* NbTe4 in P4/mcc: r2SCAN+rVV10 reflectivity difference ΔR between polarisations at λ = 555 nm 20 points
* Sr-Hg compound Sr5Hg2 in C2/c, #15, wavelength: 555, thickness: 200: PBEsol reflectivity difference ΔR between polarisations at λ = 555 nm 5 points
* lanthanum tantalum nitride La3Ta2N6 in I4/mmm, #139: r2SCAN reflectivity difference ΔR between polarisations at λ = 555 nm 0 points
* zirconium aluminum carbide Zr3Al3C5 in P63/mmc, #194, wavelength: 555, thickness: 200: PBEsol reflectivity difference ΔR between polarisations at λ = 555 nm 10 points
* AsOY2 in R-3m, #166: r2SCAN reflectivity difference ΔR between polarisations at λ = 555 nm 2 points
* rock-salt ZrSe in Fm-3m: r2SCAN reflectivity difference ΔR between polarisations at λ = 555 nm 0 points
* Sc3SeS2 in Immm: r2SCAN reflectivity difference ΔR between polarisations at λ = 555 nm 11 points
* O2Pr2Sb in I4/mmm, #139: r2SCAN reflectivity difference ΔR between polarisations at λ = 555 nm 22 points